compound & symmetry & case & theory & remark & result \\
\hline
TiMo2WTe8 & Pmm2 & - & DFT (LDA) & doubtful: it includes the strain energy of another functional's geometry & formation energy -0.29 eV/atom \\
P$_2$Te$_3$ & Pnma, orthorhombic & -3% biaxial strain in the (100) plane & PET-OMAD-S+D3(BJ) (machine-learned potential) & - & atomic volume 23.0 Å³ per atom \\
GaAlBi₂ & P-4m2 & -2% uniaxial strain parallel to [001] & DFT-PBE & - & mean transverse strain ε$_{trans}$ 0.659 % \\
BaBiNaO$_6$Zr & F-43m, cubic & - & HSE03 & - & theoretical bandgap 2.78 eV \\